First-principles data

DFT (r2SCAN) gives intermetallic Ti2MoAu (space group P4/mmm) a cell length a of 3.233 angstrom, a c lattice constant of 6.215 angstrom, a crystal density of 9.936 g/cc and an average nearest-neighbor distance of 2.734 angstrom.

DFT (r2SCAN) predicts that Al2B4N3P3 (space group C222) (-1.5% axial strain in the [100] direction) has a cell length a of 4.436 angstrom, a b-axis lattice constant of 13.45 angstrom, a c lattice constant of 4.090 angstrom, a crystal density of 3.159 g/cc, an average nearest-neighbor distance of 1.765 angstrom and a shortest P–neighbor distance in the first coordination shell of 2.000 angstrom.

hybrid DFT (HSE06) predicts that ordered Mg0.6Hg0.4Te (space group R3m) (P = 2 GPa) has a cell length a of 4.541 angstrom, a c lattice constant of 55.10 angstrom, a crystal density of 5.629 g/cc, an average nearest-neighbor distance of 2.764 angstrom, a shortest Hg–neighbor distance in the first coordination shell of 2.792 angstrom and a distance from mercury to the furthest atom in its first coordination sphere of 2.804 angstrom.

r²SCAN+rVV10 gives Sn2Pb2S2TeSe (space group Pm) (+2.4% axial strain in the [100] direction) a cell length a of 4.755 angstrom, a b-axis lattice constant of 4.144 angstrom, a c lattice constant of 11.69 angstrom, a crystal density of 6.649 g/cc, an average nearest-neighbor distance of 2.761 angstrom and a shortest Pb–neighbor distance in the first coordination shell of 2.855 angstrom.

DFT (r2SCAN) gives Sr2CN2F2 (space group P-3m1) a cell length a of 4.036 angstrom, a c lattice constant of 8.369 angstrom, a crystal density of 3.562 g/cc and an average nearest-neighbor distance of 1.956 angstrom.

hybrid DFT (HSE06) gives B4PAsSb2 (space group Pmm2) a cell length a of 3.487 angstrom, a b-axis lattice constant of 3.489 angstrom, a c lattice constant of 9.921 angstrom, a crystal density of 5.403 g/cc, an average nearest-neighbor distance of 2.116 angstrom and a shortest P–neighbor distance in the first coordination shell of 2.040 angstrom.

DFT (r2SCAN) predicts that the cobalt silicide Co3Si (space group Pm-3m) (-0.75% (111) biaxial strain) has a cell length a of 3.504 angstrom, a crystal density of 7.910 g/cc, an average nearest-neighbor distance of 2.468 angstrom, a shortest Co–neighbor distance in the first coordination shell of 2.468 angstrom, a distance from cobalt to the furthest atom in its first coordination sphere of 2.487 angstrom and a lattice strain Δd/d0 of the (111) planes of 0.361 %.

DFT (r2SCAN) predicts that the lanthanum zirconium silicide LaZrSi (space group P4/nmm) has a cell length a of 4.320 angstrom, a c lattice constant of 8.081 angstrom, a crystal density of 5.687 g/cc and an average nearest-neighbor distance of 2.971 angstrom.